| crystal | case | method | A$_{iso}$(¹³C) [MHz] | ¹³C anisotropic hyperfine parameter b (A∥ = a + 2b) [MHz] | integrated spin magnetization in the atom's Voronoi volume [electrons] | net s-electron spin within the atom's projector augmented-wave sphere [electrons] | l = 1 component of the spin population in the atom's PAW sphere [electrons] |
|---|---|---|---|---|---|---|---|
| 4H-SiC | osmium-for-silicon substitution (Os$_\text{Si}$), 4H polytype, charge +1, spin 1/2, on the quasi-cubic site of Si, about Cs symmetry, nucleus: C with 3 Si at 1.90 Å and 1 Os at 1.97 Å, 1.97 Å from the atom with the most spin | DFT-HSE06 | -10.0 | 3.39 | 0.024 | -0.001 | 0.005 |